Computed values

When an In atom (with a share of the trapped electrons; neighbours O at 2.07, 2.11 and 2.12 Å; nearest metal In at 2.77 Å; 1.46 Å from the defect) at an O vacancy (charge 0; the missing O was bonded to 3 In and 1 Zn; nearest metals In at 1.5 Å, In at 2.0 Å, Zn at 2.8 Å, In at 2.8 Å and In at 3.3 Å) in low-density amorphous structure of InGaZnO4 at 5.24 grams per cubic centimetre is calculated with LAK ΔSCF on r²SCAN geometries (remark: not checked against measurements; a learned potential made the glass), the ΔBE(In 3d) relative to the In mean in the defect-free film is -0.27 eV.